First-principles data

[DFT-LDA] 1T-vanadium(IV) sulfide, Ga-on-vanadium substitution (Ga_V), 1 in 9: electronic density of states near the Fermi level (within about 0.4 eV) = 0.665 states/eV per atom, spin polarization P close to the Fermi level = 6.95 %, cell spin magnetic moment = 2.698 μB, maximum atom-resolved spin moment = 0.350 μB